{"compound": "gaseous Fe(OH)2⁻", "system": "quartet, anion of: dihydroxoiron", "method": "ωB97X-D3(BJ)", "r(Fe-O) (center to ligand) [Å]": 1.856, "θ_O-Fe-O [degrees]": 174}